Computed values

Within r²SCAN+rVV10, As2 O6 S1 (#18) is found to have a C$_{11}$ of 65.6 GPa, a C$_{12}$ of 35.6 GPa, a C$_{13}$ of 6.2 GPa, a C$_{22}$ of 54.7 GPa, a C$_{23}$ of 17.1 GPa and a C$_{33}$ of 38.1 GPa. Within r²SCAN+U, Mn1 O3 V1 (#2) is found to have a C$_{44}$ of 60.0 GPa, a C$_{55}$ of 55.7 GPa, a C$_{66}$ of 86.1 GPa, a C$_{14}$ of 8.6 GPa, a C$_{15}$ of -16.9 GPa and a C$_{16}$ of 4.1 GPa. Within DFT-r2SCAN, Pd2Au2Zn3 (C2/m) is found to have a C$_{46}$ of -8.7 GPa. witherite (BaCO3) (Pnma) was studied in DFT-r2SCAN, where its C$_{44}$ equals 27.9 GPa, its C$_{55}$ equals 26.5 GPa and its C$_{66}$ equals 22.8 GPa. Within DFT-r2SCAN, Ca1 In1 Ir1 Sn1 (#36) is found to have a C$_{11}$ of 148 GPa, a C$_{12}$ of 48.7 GPa, a C$_{13}$ of 83.5 GPa, a C$_{22}$ of 116 GPa, a C$_{23}$ of 50.5 GPa and a C$_{33}$ of 118 GPa. Within r²SCAN+rVV10, Mn1 Te4 Ti1 (#12) is found to have a C$_{44}$ of 15.6 GPa, a C$_{55}$ of 12.3 GPa, a C$_{66}$ of 21.1 GPa, a C$_{15}$ of -2.7 GPa, a C$_{25}$ of -2.2 GPa and a C$_{35}$ of -7.6 GPa. Within DFT-r2SCAN, NbV4W3 (Pmmm) is found to have a C$_{11}$ of 336 GPa, a C$_{12}$ of 189 GPa, a C$_{13}$ of 180 GPa, a C$_{22}$ of 282 GPa, a C$_{23}$ of 231 GPa and a C$_{33}$ of 292 GPa. Within r²SCAN+U, Mg1 O5 P1 V1 (#2) is found to have a C$_{24}$ of 7.1 GPa, a C$_{25}$ of 8.7 GPa, a C$_{26}$ of -9.7 GPa, a C$_{34}$ of 5.3 GPa, a C$_{35}$ of -13.6 GPa and a C$_{36}$ of -14.8 GPa. Within DFT-r2SCAN, O10 Sn1 Ti4 (#2) is found to have a C$_{11}$ of 257 GPa, a C$_{12}$ of 151 GPa, a C$_{13}$ of 146 GPa, a C$_{22}$ of 308 GPa, a C$_{23}$ of 123 GPa and a C$_{33}$ of 406 GPa. Cu1 Ge1 In1 S4 (#82) was studied in DFT-r2SCAN, where its C$_{16}$ equals -1.5 GPa. Co3Si4 (C2/m) was studied in DFT-r2SCAN, where its C$_{44}$ equals 99.8 GPa, its C$_{55}$ equals 65.4 GPa, its C$_{66}$ equals 65.5 GPa, its C$_{15}$ equals -22.3 GPa, its C$_{25}$ equals 0.7 GPa and its C$_{35}$ equals -19.5 GPa. BaCuF6 (R-3m) was studied in DFT-r2SCAN, where its C$_{11}$ equals 72.6 GPa, its C$_{12}$ equals 60.4 GPa, its C$_{13}$ equals 31.7 GPa, its C$_{33}$ equals 84.6 GPa, its C$_{44}$ equals 13.5 GPa and its C$_{14}$ equals -9.5 GPa. As2 Ca1 Mn1 O7 (#14) was studied in r²SCAN+U, where its C$_{44}$ equals 18.4 GPa, its C$_{55}$ equals 38.4 GPa, its C$_{66}$ equals 52.6 GPa, its C$_{15}$ equals -10.1 GPa, its C$_{25}$ equals -8.2 GPa and its C$_{35}$ equals 21.0 GPa. Within DFT-r2SCAN, Co5 Fe2 Si1 (#55) is found to have a C$_{44}$ of 135 GPa, a C$_{55}$ of 97.0 GPa and a C$_{66}$ of 29.5 GPa. Within DFT-r2SCAN, Sn2 Y1 (#63) is found to have a C$_{11}$ of 112 GPa, a C$_{12}$ of 39.7 GPa, a C$_{13}$ of 56.3 GPa, a C$_{22}$ of 81.5 GPa, a C$_{23}$ of 34.5 GPa and a C$_{33}$ of 125 GPa. Ba1 Ir1 Sn1 (#12) was studied in DFT-r2SCAN, where its C$_{11}$ equals 54.5 GPa, its C$_{12}$ equals 42.5 GPa, its C$_{13}$ equals 16.6 GPa, its C$_{22}$ equals 90.4 GPa, its C$_{23}$ equals 22.8 GPa and its C$_{33}$ equals 68.7 GPa.